Computed values

Compound & Space group & Functional & Mean Bader atomic volume of sodium [Å³] & Mean Bader atomic volume of indium [Å³] & Mean Bader atomic volume of ruthenium [Å³] & Mean Bader atomic volume of oxygen [Å³] \\
\hline
rhombohedral Na$_3$In$_3$RuO$_8$ & R$\bar{3}$m, no. 166 & r2SCAN & 8.2 & 12.2 & 11.0 & 15.0 \\